1. tetragonal Y2MgMnC (No. 123): r2SCAN meta-GGA volume 20.3 A^3/atom
2. La2ScSn2 (P4/mbm), 119Sn Mössbauer spectrum: r2SCAN meta-GGA Sn isomer shift relative to CaSnO3 or SnO2 1.86 mm/s, QS(Sn) -1.29 mm/s, EFG Vzz (Sn) 15.4 ×10²¹ V/m², EFG asymmetry parameter η at the Sn site 0.28